DFT results

Task: estimate the LDA result for trimanganese silicide in No. 194 (uud state).
Answer: mean density of states in a window of roughly ±0.2 eV centred on EF 1.356 states/eV per atom, spin polarization near the Fermi level 12.65 % and maximum site-projected spin moment 0.993 Bohr magnetons
In experiments on Mn3Si (DO3, Fm-3m), the ordered moment is 1.72 μB (for Mn, B site).

Q: What does LDA give for Pt3In in No. 139 ([110] axis strained uniaxially by +2.4%)?
A: The computed band gap is 0.0 eV.
Measurements on unstrained Pt3In (Cu3Au type, Pm-3m) find a band gap of 0 eV (a metal, no gap).

Q: What does PBEsol give for Cu6Ge in No. 166?
A: The cell volume per atom is 12 Å^3/atom.

Task: estimate the r2SCAN result for HfTa2W8 in No. 12 ([001] axis strained uniaxially by -0.75%).
Answer: cell volume per atom 17 Å^3/atom

Q: What does SevenNet-0 (machine-learned potential) give for Mn3Se4 in No. 227 (remark: not the ground state)?
A: The Hill-averaged shear modulus GH is 20.29 GPa, the aggregate Young's modulus Y (VRH) is 53.63 GPa, the elastic stiffness c11 is 70.02 GPa, the elastic stiffness c12 is 40.26 GPa, the elastic stiffness c44 is 24.97 GPa and the Poisson's ratio (Voigt–Reuss–Hill average) is 0.322.

Task: estimate the PBEsol result for LiO8 in Cm.
Answer: formation energy from the elements -0.4 eV atom⁻¹

Task: estimate the PBEsol result for Au6CdSb in Pmm2.
Answer: calculated density 16.19 g/cm³, mean nearest-neighbour distance 2.914 angstrom, lattice constant a 4.734 angstrom, b lattice parameter 5.980 angstrom, c 5.130 angstrom and ⟨d⟩ from the Sb site to its 12 NNs 2.972 angstrom

Task: estimate the PBEsol result for cubic strontium nickelate.
Answer: formation energy from the elements -1.6 eV atom⁻¹

Q: What does PBEsol give for SrNi3O4 in P4/mmm?
A: The mean density of states in a window of roughly ±0.2 eV centred on EF is 0.682 states/eV per atom and the maximum site-projected spin moment is 0.582 Bohr magnetons.

Q: What does r²SCAN-L give for Sc2Au2In3 in No. 12?
A: The mean density of states in a window of roughly ±0.2 eV centred on EF is 0.407 states/eV per atom.

Q: What does PBEsol give for VNi5 in Cmmm (-1.5% uniaxial strain along [001])?
A: The cell volume per atom is 11 Å^3/atom.

Task: estimate the r²SCAN+rVV10 result for V7Co in No. 229.
Answer: cell volume per atom 13 Å^3/atom